Within G₀W₀@r²SCAN, cubic Cs2H6InNa in Fm-3m is found to have a calculated difference between the direct and fundamental G0W0 band gaps without excitonic effects of 0.41 eV.

orthorhombic CaH4Na2 in Cmmm was studied in G₀W₀@r²SCAN, where its calculated difference between the direct and fundamental G0W0 band gaps without excitonic effects equals 0.08 eV.

aragonite-type praseodymium orthoborate was studied in G₀W₀@r²SCAN (remark: 4f levels left out), where its calculated difference between the direct and fundamental G0W0 band gaps without excitonic effects equals 0.00 eV.

LiBO2 in Pna21 was studied in G₀W₀@r²SCAN, where its calculated difference between the direct and fundamental G0W0 band gaps without excitonic effects equals 0.40 eV.

Within G₀W₀@r²SCAN, Sr2H3Br in P-3m1 is found to have a calculated difference between the direct and fundamental G0W0 band gaps without excitonic effects of 0.00 eV.

Within G₀W₀@r²SCAN, monoclinic Na2O3Ti in C2/c is found to have a calculated difference between the direct and fundamental G0W0 band gaps without excitonic effects of 0.10 eV.

Within G₀W₀@r²SCAN, Mg2CoH5 in P4/nmm is found to have a calculated difference between the direct and fundamental G0W0 band gaps without excitonic effects of 1.28 eV.

Within G₀W₀@r²SCAN, orthorhombic rubidium stannate in Cmcm is found to have a calculated difference between the direct and fundamental G0W0 band gaps without excitonic effects of 0.00 eV.

Within G₀W₀@r²SCAN, CsTaCl6 in C2/c is found to have a calculated difference between the direct and fundamental G0W0 band gaps without excitonic effects of 0.00 eV.

tetragonal Cl2CsRb in P4/mmm was studied in G₀W₀@r²SCAN, where its calculated difference between the direct and fundamental G0W0 band gaps without excitonic effects equals 0.00 eV.

Within G₀W₀@r²SCAN, tetragonal BNa2P2Rb in I4/mmm is found to have a calculated difference between the direct and fundamental G0W0 band gaps without excitonic effects of 0.00 eV.

KH4F5 in P422 was studied in G₀W₀@r²SCAN, where its calculated difference between the direct and fundamental G0W0 band gaps without excitonic effects equals 0.15 eV.

trigonal caesium hexafluorohafnate in P-3m1 was studied in G₀W₀@r²SCAN, where its calculated difference between the direct and fundamental G0W0 band gaps without excitonic effects equals 0.00 eV.

hexagonal H2O2Si in P6_122 was studied in G₀W₀@r²SCAN, where its calculated difference between the direct and fundamental G0W0 band gaps without excitonic effects equals 0.00 eV.

Within G₀W₀@r²SCAN, tetragonal PRbSZn2 in I4mm is found to have a calculated difference between the direct and fundamental G0W0 band gaps without excitonic effects of 0.04 eV.

Within G₀W₀@r²SCAN, trigonal anhydrous beryllium sulfate in P3_121 is found to have a calculated difference between the direct and fundamental G0W0 band gaps without excitonic effects of 0.18 eV.